Computed values

formula  case  theory  Wiberg bond order from Co to ammonia  lowest Wiberg bond order from Co to water  highest Wiberg bond order from Co to water
aqueous [Co(NH3)2(H2O)4]³⁺  octahedral, singlet  ωB97M-V/SMD//B3LYP-D4 with no outer waters  0.52  0.28  0.34